Calculated properties

We ran HSE on Al3GaGeSb2Te (Cm) and found that its calculated band gap is 1.28 eV. We ran MS1 on IrRhAl2 (Fm-3m) and found that its calculated band gap is 0.00 eV. When InAl3AsSb3 (Cm) (+1% isotropic strain within the (001) plane) is calculated with TASK, the calculated band gap is 1.39 eV. When Sc2MnNi2Sn (P-3m1) (same cell size and shape as Sc2MnRu2Sn) is calculated with r2SCAN+rVV10, the calculated band gap is 0.00 eV. We ran HSE on CaTl2I4 (C2/m) (at a pressure of 1 GPa) and found that its calculated band gap is 3.49 eV. When MgTiZnGa (Pmmm) is calculated with GGA-PBEsol, the calculated band gap is 0.00 eV. We ran HSE on Mg2CdZnO4 (P-4m2) (-1% [001] uniaxial strain) and found that its calculated band gap is 2.94 eV. We ran HSE on CaSc2Se4 (I422) and found that its calculated band gap is 2.16 eV.